| Crystal | Symmetry | Functional | Reflectivity at 450 nm [%] | Reflectivity at 550 nm [%] | Reflectivity at 633 nm [%] | Reflectivity at 650 nm [%] |
|---|---|---|---|---|---|---|
| SrPd4Ga2 | P4_2/mnm | r2SCAN | 56 | 59 | 60 | 60 |
| La2Ag3AuSn4 | P-4m2 | r2SCAN | 54 | 54 | 54 | 54 |
| Ba2LaZn6 | P6/mmm | r2SCAN | 43 | 62 | 67 | 68 |
| LaMg3Cu8 | R3m | r2SCAN | 51 | 65 | 69 | 70 |
| Mo2IrB2 | P4/mbm | r2SCAN | 57 | 54 | 54 | 55 |
| disilver selenide | P2_12_12_1 | r2SCAN | 43 | 41 | 38 | 37 |
| La2PtCuGe4 | Amm2 | r2SCAN | 46 | 52 | 53 | 53 |
| Ta4Rh3 | P6/mmm | r2SCAN | 60 | 60 | 64 | 63 |
| Ca2Pd6P3 | P-62m | r2SCAN | 51 | 52 | 53 | 54 |
| cuprous phosphate | I-42m | r2SCAN | 13 | 13 | 13 | 13 |
| Sc5CN4 | I4/m | r2SCAN | 25 | 28 | 31 | 32 |
| TiNbS4 | P2/m | r2SCAN+rVV10 | 20 | 38 | 45 | 45 |